BiSbS3, atomically thin sheet by DFT-LDA -> IP 6.15 eV